Calculated properties

formula	symmetry	functional	remark	formation energy referenced to the I-42m phases of PbHg3S4 and PbZn3S4 [meV atom⁻¹]
PbZn2HgS4	#121	r2SCAN0	doubtful: it includes the strain energy of another functional's geometry	8.287